When Sn3As2Se6 in P-31m (cell parameters taken from Sn3Sb2Se6) is calculated with SOGGA, the average DOS within approximately ±0.4 eV of the Fermi level is 0.182 states/eV per atom.
We ran MGGAC on Nb3Co8Pt intermetallic in P3m1 and found that its average DOS within approximately ±0.4 eV of the Fermi level is 1.013 states/eV per atom, its spin polarization near E_F is -29.36 % and its highest spin magnetic moment among all atomic sites is 1.876 μ_B.
We ran WC on FeCu3C6N6 in P-31m (on the lattice of FeAg3C6N6) and found that its average DOS within approximately ±0.4 eV of the Fermi level is 0.469 states/eV per atom, its spin polarization near E_F is -46.18 % and its highest spin magnetic moment among all atomic sites is 0.677 μ_B.
We ran r²SCAN on Mn2PdAl3 intermetallic in P4/mmm (FM ordering) and found that its average DOS within approximately ±0.4 eV of the Fermi level is 0.430 states/eV per atom, its spin polarization near E_F is -23.34 % and its highest spin magnetic moment among all atomic sites is 2.519 μ_B.
When MnFe4Pt2Ni in P2/m (P2/m order) is calculated with GGA-PBEsol (remark: doubtful: it relaxed to a cell whose proportions differ from the given one's by over 8%), the average DOS within approximately ±0.4 eV of the Fermi level is 1.163 states/eV per atom, the spin polarization near E_F is -9.66 %, the highest spin magnetic moment among all atomic sites is 2.783 μ_B and the ΔE vs. Pmmm order is 108.9 meV/atom.
We ran r²SCAN on the yttrium germanide Y5Ge3 in P6_3/mcm (pressurized to 6 GPa) and found that its average DOS within approximately ±0.4 eV of the Fermi level is 0.503 states/eV per atom.
When TiWS2Se2 in P-3m1 (-0.5% equibiaxial strain in (0001)) is calculated with r²SCAN+D3(BJ), the average DOS within approximately ±0.4 eV of the Fermi level is 0.239 states/eV per atom, the strain energy is 0.729 meV/atom and the average of the two in-plane principal stresses (tension taken as positive) is -1.195 GPa.
We ran r²SCAN on the calcium manganese nitride Ca3Mn2N4 in C2/m (non-spin-polarized) and found that its average DOS within approximately ±0.4 eV of the Fermi level is 0.492 states/eV per atom.
When the barium strontium rhodium oxide Ba3SrRh2O9 in P-3m1 is calculated with r²SCAN, the average DOS within approximately ±0.4 eV of the Fermi level is 0.344 states/eV per atom, the spin polarization near E_F is -93.31 % and the highest spin magnetic moment among all atomic sites is 1.102 μ_B.
We ran r²SCAN+rVV10 on Nb2CoAl4 intermetallic in Cm ((010)-layered antiferromagnetic order) and found that its average DOS within approximately ±0.4 eV of the Fermi level is 0.409 states/eV per atom and its highest spin magnetic moment among all atomic sites is 1.412 μ_B.
When Ge5Te6 in R-3m is calculated with rev-vdW-DF2, the average DOS within approximately ±0.4 eV of the Fermi level is 0.513 states/eV per atom.
When NiPd3Au3Al intermetallic in C2 is calculated with SG4 (remark: doubtful), the average DOS within approximately ±0.4 eV of the Fermi level is 0.560 states/eV per atom.
We ran r²SCAN on Ge8SiC7 in P3m1 (+1.6% equibiaxial strain in (0001)) and found that its average DOS within approximately ±0.4 eV of the Fermi level is 0.222 states/eV per atom.
We ran HSE on the scandium manganese germanide ScMnGe in Pnma and found that its average DOS within approximately ±0.4 eV of the Fermi level is 0.515 states/eV per atom and its highest spin magnetic moment among all atomic sites is 3.849 μ_B.
We ran GGA-PBEsol on B5Al2Sb7 in I-4m2 and found that its average DOS within approximately ±0.4 eV of the Fermi level is 0.080 states/eV per atom.
We ran GGA-PBEsol on the iridium germanide IrGe4 in P3_121 (-3% equibiaxial strain in (0001)) and found that its average DOS within approximately ±0.4 eV of the Fermi level is 0.257 states/eV per atom, its strain energy is 24.00 meV/atom and its average of the two in-plane principal stresses (tension taken as positive) is -7.639 GPa.